Computed values

Formula & Symmetry & Case & Functional & Workfunction [eV] \\
\hline
CaAg3In & I4mm & (100) surface, 4.1 Å film & N12 & 3.2 \\